Computed values

* ordered W0.75Mo0.25Si2 (space group C2/m), +3% biaxial strain in the (010) plane: PBEsol electronic DOS in a window of about ±0.4 eV centered on the Fermi energy 0.161 states/eV per atom, strain energy E_s 39.91 meV/atom, mean in-plane stress σ_∥ (positive = tensile) 14.90 GPa
* ZnGeCl6 (space group R-3): MACE-MPA-0 (machine-learned potential) enthalpy of formation -0.88 eV/atom
* ordered Zr0.125Ti0.875N (space group C2/m), +1% biaxial strain in the (001) plane: PBEsol lattice parameter a 10.53 Å, lattice parameter b 6.089 Å, unit-cell parameter c 5.175 Å, density 5.725 g/cm³, mean nearest-neighbour (NN) spacing 2.098 Å, distance from zirconium to the closest atom in its first coordination shell 2.193 Å
* tungsten telluride (WTe2), ultrathin sheet, -1.6% biaxial strain in its plane: PBEsol electronic DOS in a window of about ±0.2 eV centered on the Fermi energy 0.185 states/eV per atom, strain energy E_s 8.573 meV/atom, avg. in-plane σ_2D (tension > 0) -2.404 N/m